Calculated properties

We ran SOGGA on La2Zn5In3 intermetallic (P-4m2) and found that its heat of formation is -0.34 eV atom⁻¹.

When COS (R3m) (at 6 GPa) is calculated with r²SCAN+D3(BJ)-ATM, the V/N is 15.3 Å³/atom.

We ran HSE12s on chromium telluride (CrTe) (I-4m2) (remark: not the ground state) and found that its max. atomic spin moment ms is 3.791 Bohr magnetons. In the lab, CrTe (NiAs type, P63/mmc) shows an ordered moment of 2.45 μB (for Cr).

We ran SevenNet-l3i5 (machine-learned potential) on PtAgF6 (R-3) (started as R-3) and found that its heat of formation is -1.33 eV atom⁻¹.

When Sc2Ga3 intermetallic (Immm) is calculated with GGA-PBEsol, the V/N is 18.3 Å³/atom.

We ran PBE0 on strontium lead tungsten oxide (SrPbW2O8) (I-4) and found that its calculated bandgap energy is 5.67 eV.

We ran PET-OMat-S (machine-learned potential) on Rb2PbBr4 (C2/m) (remark: doubtful: it relaxed to a cell whose proportions differ from the given one's by over 8%) and found that its Voigt–Reuss–Hill shear modulus is 4.67 GPa, its isotropic Young's modulus in the Voigt–Reuss–Hill (VRH) scheme is 11.93 GPa, its Poisson's ratio (Voigt–Reuss–Hill average) is 0.278, its polycrystalline longitudinal elastic wave velocity vl is 1.923 km s⁻¹, its polycrystalline transverse sound velocity is 1.066 km s⁻¹ and its Debye temperature (elastic) is 103.1 K.

We ran HISS on RhCoNi2Pt2 intermetallic (P1) (at the lattice parameters of RhCoNi2Ag2) and found that its calculated bandgap energy is 0.00 eV.

When In6BAsP2Sb4 (Cm) is calculated with r²SCAN, the heat of formation is -0.08 eV atom⁻¹.

When barium tin oxide (BaSnO2) (Pmmn) is calculated with rev-vdW-DF2, the heat of formation is -2.13 eV atom⁻¹.

We ran HSE on Mn2AlIn intermetallic (P4/mmm) and found that its heat of formation is -0.02 eV atom⁻¹.

When AlIn5P6 (P31m) is calculated with PBEsol+D3(BJ), the calculated Eg (direct) is 0.896 eV.

We ran DFT-LDA on rubidium gallium bismuth hydride (RbGaBiH) (P3m1) and found that its V/N is 25.7 Å³/atom.

We ran v2-sregTM on CeYNi2Bi2 intermetallic (P-4m2) and found that its density of states N(E) averaged over approximately EF ± 0.2 eV is 0.500 states/eV per atom, its spin polarization ratio near the Fermi energy is 69.02 % and its max. atomic spin moment ms is 0.804 Bohr magnetons.

When Y6FeBi2 intermetallic (P-62m) is calculated with HSE (remark: doubtful: it includes the strain energy of another functional's geometry), the heat of formation is -0.51 eV atom⁻¹.

We ran rev-vdW-DF2 on zirconium sulfide (ZrS3) (Cmcm) and found that its calculated bandgap energy is 0.92 eV. Experimentally, ZrS3 (ZrSe3 type, P21/m) has an optical gap of 2.2 eV (optical absorption).

When FeOBr (P2/c) is calculated with LDA+U, the magnetic moment per atom is 0.00 μ_B/atom.

We ran r²SCAN on Sr2BiSbO2Te3 (Cm) (remark: doubtful) and found that its electron effective mass m* is 0.32 m_e.

When Pd6NiAl2 intermetallic (Fmmm) is calculated with OFR2, the calculated bandgap energy is 0.00 eV.

We ran r²SCAN on PbSb3 (R-3m) and found that its density of states N(E) averaged over approximately EF ± 0.2 eV is 0.339 states/eV per atom.

We ran AM05 on Na2BaPb2Te4 (C2/m) and found that its directionally averaged hole effective mass (harmonic mean) is 0.249 m_e.

When magnesium iron oxide (MgFe2O3) (Immm) (at the lattice parameters of MgCu2O3) is calculated with GGA-PBEsol, the density of states N(E) averaged over approximately EF ± 0.4 eV is 0.494 states/eV per atom, the spin polarization ratio near the Fermi energy is -79.06 % and the max. atomic spin moment ms is 3.564 Bohr magnetons.

We ran GGA-PBEsol on Mn4GaGe3 (R3) (+3.6% biaxial strain in the (10-10) plane) and found that its density of states N(E) averaged over approximately EF ± 0.2 eV is 0.696 states/eV per atom, its spin polarization ratio near the Fermi energy is -0.18 %, its max. atomic spin moment ms is 2.008 Bohr magnetons, its energy relative to the unstrained structure is 21.60 meV atom⁻¹ and its direction-averaged in-plane stress σip (positive for tension) is 7.874 GPa.

We ran DFT-LDA on copper oxide (CuO) (P4/nmm) (remark: doubtful: it includes the strain energy of another functional's geometry) and found that its ΔE relative to Cmce is 46.01 meV atom⁻¹.